First-principles data

According to r2SCAN+rVV10, trigonal Ag2 Ba1 Sb2 Sn1 in #164 has an absorption cross section per unit volume of a small sphere in water from 400 to 700 nm of 12 μm²/μm³ and an absorption cross section per unit volume of a small sphere in water from 700 to 1350 nm of 2.5 μm²/μm³. According to r2SCAN meta-GGA, tetragonal Pd6 Sr1 Ti1 in #123 has an absorption cross section per unit volume of a small sphere in water from 400 to 700 nm of 13 μm²/μm³ and an absorption cross section per unit volume of a small sphere in water from 700 to 1350 nm of 2.7 μm²/μm³. At the r2SCAN meta-GGA level, tetragonal Mn1 Rh4 Sc3 in #123 shows an absorption cross section per unit volume of a small sphere in water from 400 to 700 nm of 20 μm²/μm³ and an absorption cross section per unit volume of a small sphere in water from 700 to 1350 nm of 5.1 μm²/μm³. At the r2SCAN meta-GGA level, hexagonal SrRuO3 (SRO) in #194 shows an absorption cross section per unit volume of a small sphere in water from 400 to 700 nm of 11 μm²/μm³ and an absorption cross section per unit volume of a small sphere in water from 700 to 1350 nm of 13 μm²/μm³.